Simulation summary

Formula & Case & Functional & Remark & Result \\
\hline
iron-doped tetragonal Hf$_{0.5}$Zr$_{0.5}$O$_2$ (space group P42/nmc) with Fe on 6.25% of its cation sites and compensating vacancies on 1.56% of its O sites & fully relaxed, single Hf$_{15}$Zr$_{15}$Fe$_2$O$_{63}$ SQS & LDA & not checked against measurements; the cell is held, and may deform if free & mean optical permittivity 5.56 \\
gas-phase dissociation ZnCpEt⁺ (rearranged) → ZnCp⁺ + C2H5 & - & ωB97M-V//ωB97X-D3(BJ) & not checked against measurements & dissociation energy at 0 K 2.16 eV \\